Ag₂AuSiS₄ (I4̄2m, tetragonal), 197Au Mössbauer resonance by r²SCAN => Au Mössbauer ΔE_Q 1.16 mm/s, principal component of the electric field gradient at the gold site 10.9 ×10²¹ V/m², electric field gradient asymmetry η at the gold nucleus 0.00
Zr₂TiAuO (P4/mmm, tetragonal), 197Au Mössbauer resonance by r²SCAN => Au Mössbauer ΔE_Q -0.84 mm/s, principal component of the electric field gradient at the gold site -7.94 ×10²¹ V/m², electric field gradient asymmetry η at the gold nucleus 0.13
CsTlIrF6 (P312), 193Ir Mössbauer spectrum by r²SCAN => Ir Mössbauer ΔE_Q 6.91 mm/s, principal component of the electric field gradient at the iridium site 44.8 ×10²¹ V/m², electric field gradient asymmetry η at the iridium nucleus 0.00
HfCoIr (Imma, orthorhombic), 193Ir Mössbauer resonance by r²SCAN => Ir Mössbauer ΔE_Q -3.51 mm/s, principal component of the electric field gradient at the iridium site -22.7 ×10²¹ V/m², electric field gradient asymmetry η at the iridium nucleus 0.11
V₃Au (Cmmm, orthorhombic), 197Au Mössbauer resonance by r²SCAN => Au Mössbauer ΔE_Q 1.24 mm/s, principal component of the electric field gradient at the gold site 11.6 ×10²¹ V/m², electric field gradient asymmetry η at the gold nucleus 0.05
YSc2Au2 (P4/mbm), 197Au Mössbauer spectrum by r²SCAN => Au Mössbauer ΔE_Q 2.63 mm/s, principal component of the electric field gradient at the gold site 21.8 ×10²¹ V/m², electric field gradient asymmetry η at the gold nucleus 0.94
NbAuAl (P6̄m2, hexagonal), 197Au Mössbauer resonance by r²SCAN => Au Mössbauer ΔE_Q 1.25 mm/s, principal component of the electric field gradient at the gold site 11.7 ×10²¹ V/m², electric field gradient asymmetry η at the gold nucleus 0.00
La5AuZn4 (P4/mmm), 197Au Mössbauer spectrum by r²SCAN => Au Mössbauer ΔE_Q -0.63 mm/s, principal component of the electric field gradient at the gold site -5.94 ×10²¹ V/m², electric field gradient asymmetry η at the gold nucleus 0.00